First-principles data

formula, symmetry, case, theory, remark, result
delta′-NbN, P63/mmc, "Cd substituting for Nb, 1 in 18", r²SCAN+SOC, -, density of states within about 0.4 eV of the Fermi energy 0.262 states/eV per atom
OsRuRh₈, "P2/m, no. 10", -, DFT (LDA), -, density of states within about 0.4 eV of the Fermi energy 1.203 states/eV per atom; enthalpy of mixing ΔH_mix from the R3̄m end members RuRh₄ and OsRh₄ -2.065 meV/atom
TaNb3C2N2, P-6m2, "neutral O interstitial, 32-atom cell", HSEsol+SOC, -, density of states within about 0.4 eV of the Fermi energy 0.260 states/eV per atom
TiNbGaC, "P6̄m2, no. 187", "Hf_Nb, 1 of 8 replaced", DFT-HSE06, -, density of states within about 0.4 eV of the Fermi energy 0.235 states/eV per atom
LaLuRh₅B₄, "Fmm2, no. 42", -, DFT-PBEsol, -, density of states within about 0.4 eV of the Fermi energy 0.330 states/eV per atom; isotropic shear modulus μ (Hill approximation) 88.99 GPa; VRH-averaged elastic modulus E 232.2 GPa; highest Γ-point phonon frequency of the simulation cell 750.3 cm^-1; enthalpy of mixing ΔH_mix from the Fmmm end members La₂Rh₅B₄ and Lu₂Rh₅B₄ 15.54 meV/atom; Poisson's ratio νH in the Hill approximation 0.305
ScNbAs, P4/nmm, "Mo substituting for Nb, 1 in 8", r²SCAN+SOC, -, density of states within about 0.4 eV of the Fermi energy 0.575 states/eV per atom
Au₁₂Ge, "Im3̄, no. 204", -, r²SCAN+rVV10+SOC, doubtful, density of states within about 0.4 eV of the Fermi energy 0.358 states/eV per atom
NbW3SSe7, Pm, "neutral W vacancy (site 3 of 3), 24-atom cell", DFT-HSE06, -, density of states within about 0.4 eV of the Fermi energy 0.255 states/eV per atom
Sn₄S₆SeTe, "P3m1, no. 156", -, r²SCAN+D3(BJ), -, density of states within about 0.4 eV of the Fermi energy 0.148 states/eV per atom
La6SnO12, R-3, "neutral La interstitial, 38-atom cell", DFT (LDA), -, density of states within about 0.4 eV of the Fermi energy 0.757 states/eV per atom
SrPt₂In₂, "P1̄, no. 2", "Ga_In (4-fold site), 1 of 12 replaced", DFT-HSE06, -, density of states within about 0.4 eV of the Fermi energy 0.396 states/eV per atom
Zr₂Ti₃Ir, "R3̄m, no. 166", "Hf_Ti, 1 of 12 replaced", DFT-r2SCAN, -, density of states within about 0.4 eV of the Fermi energy 1.097 states/eV per atom
Ti₂CoCu, "Fm3̄m, no. 225", -, DFT-r2SCAN, -, density of states within about 0.4 eV of the Fermi energy 1.085 states/eV per atom
Cu₂Ge, "P4/nmm, no. 129", "neutral Cu_Ge, 24-atom simulation cell", BEEF-vdW, -, density of states within about 0.4 eV of the Fermi energy 0.349 states/eV per atom
Ba₂Nb₅O₉, "P4/mmm, no. 123", "Au_Nb (5-fold site), 1 of 10 replaced", v2-sregTM, -, density of states within about 0.4 eV of the Fermi energy 0.137 states/eV per atom
TiSi2, C2/c, -, r²SCAN+SOC, -, density of states within about 0.4 eV of the Fermi energy 0.263 states/eV per atom